{"compound": "an O vacancy with added 2 H near the interface of amorphous ZrO2 on amorphous Al2O3", "system": "0.1 Å into the amorphous Al2O3 from interface 1", "method": "HISS", "remark": "one site in one model; the passivant doesn't stay bonded at the defect; the defect moves or rebonds away from this site; a nearby site is lower; a lower state of another sort isn't counted; its depth differs with its charge; the same calculation in HSE06 missed its lab check", "(+4/+2) charge transition level above the a-ZrO₂ VBM [eV]": 3.94}